Computed values

1. InGaZnO$_{4}$ (amorphous, quench rate = 3 K/ps), O atom (bonded to 2 In and 2 Zn; 2.80 Å from the defect) at an O vacancy holding two H (charge +2; as one H on metal and a hydroxyl; the missing O was bonded to 2 In, 1 Ga and 1 Zn; nearest metals Ga at 1.9 Å, Zn at 2.1 Å, In at 2.3 Å, In at 2.5 Å and Zn at 3.3 Å): HSE06 on r2SCAN geometries (remark: such values missed their lab check; a learned potential made the glass) nuclear quadrupole coupling constant C_Q of ¹⁷O -1.99 MHz
2. amorphous In-Ga-Zn oxide (In:Ga:Zn = 4:1:1), O atom (bonded to 2 In, 1 Ga and 1 Zn; 2.58 Å from the defect) at interstitial H (charge -1; as H on metal; nearest metals In at 1.8 Å, In at 2.5 Å, In at 2.9 Å, Zn at 3.3 Å and Zn at 3.5 Å): r2SCAN (remark: such values missed their lab check; a learned potential made the glass; usually not the lowest form at this charge; includes a lasting rearrangement of the glass) nuclear quadrupole coupling constant C_Q of ¹⁷O -2.34 MHz, asymmetry parameter η of the electric field gradient tensor 0.67
3. amorphous oxide of In and Ga in the atomic ratio 1:1, O atom (bonded to 2 In and 1 Ga; to 1 In and 2 Ga without the defect; 2.09 Å from the defect) at interstitial H (charge -1; as a hydroxyl; nearest metals Ga at 2.4 Å, In at 2.6 Å, In at 2.7 Å, Ga at 2.8 Å and Ga at 2.9 Å): HSE06 on r2SCAN geometries (remark: such values missed their lab check; a learned potential made the glass; the structure isn't a minimum in HSE06; metals trap two of the electrons, and in HSE06 such forms are almost never as stable as charge +1; includes a lasting rearrangement of the glass) nuclear quadrupole coupling constant C_Q of ¹⁷O 5.84 MHz
4. amorphous In-Ga-Zn oxide (In:Ga:Zn = 2:1:1), O atom (neighbours Ga at 1.87 Å (which has 3 O), Zn at 2.02 Å (4 O), In at 2.22 Å (5 O), In at 2.31 Å (6 O); 2.91 Å from the defect) at interstitial H (charge -1; as H on metal; nearest metals Ga at 1.5 Å, In at 2.3 Å, In at 2.9 Å, In at 3.1 Å and In at 3.3 Å): HSE06 on r2SCAN geometries (remark: such values missed their lab check; a learned potential made the glass; usually not the lowest form at this charge; includes a lasting rearrangement of the glass) nuclear quadrupole coupling constant C_Q of ¹⁷O -3.15 MHz, asymmetry parameter η of the electric field gradient tensor 0.38
5. amorphous In-Zn oxide (In:Zn = 1:1), O atom (bonded to 2 In and 1 Zn at 1.96 to 2.14 Å), defect-free, quenched sample 1: HSE06 on r2SCAN geometries (remark: such values missed their lab check; a learned potential made the glass) nuclear quadrupole coupling constant C_Q of ¹⁷O 4.60 MHz
6. am-Ga$_{2}$O$_{3}$, O atom (bonded to 3 Ga; 3.16 Å from the defect) at an O vacancy holding two H (charge +2; as one H on metal and a hydroxyl; the missing O was bonded to 3 Ga; nearest metals Ga at 1.8 Å, Ga at 1.9 Å, Ga at 2.2 Å, Ga at 2.8 Å and Ga at 2.9 Å): HSE06 on r2SCAN geometries (remark: such values missed their lab check; a learned potential made the glass) nuclear quadrupole coupling constant C_Q of ¹⁷O 5.10 MHz